DFT results

N2 adsorbed on Ir(111) precovered with 1.9 (Cp) per nm², 1.61 nm² cell; rev-vdW-DF2 (remark: the layer has a lower arrangement that the search missed); net Bader charge of the adsorbate: -0.29 e; ΔΦ_ads: 0.14 eV; ω_max of the adsorbate (harmonic): 2076 cm⁻¹
HCO adsorbed on the Ru(0001) surface precovered with 11.8 × 10^14 O atoms/cm², A = 1.02 nm²; rev-vdW-DF2; net Bader charge of the adsorbate: -0.32 e; ΔΦ_ads: -0.16 eV; ω_max of the adsorbate (harmonic): 2919 cm⁻¹
MoCp2Cl2 adsorbed on Mo(110) precovered with 1.7 (Cp) per nm², A = 1.75 nm²; rev-vdW-DF2 (remark: an adsorbed state may be short-lived); net Bader charge of the adsorbate: -1.54 e; ΔΦ_ads: 0.12 eV; ω_max of the adsorbate (harmonic): 3151 cm⁻¹
H2(ad) on a Rh(211) slab preloaded with 2.2 C5H4Et groups per nm², A = 1.78 nm²; rev-vdW-DF2 (remark: it may split as it lands; the search may have missed a lower arrangement of the layer); net Bader charge of the adsorbate: -0.02 e; ΔΦ_ads: 0.00 eV; ω_max of the adsorbate (harmonic): 4190 cm⁻¹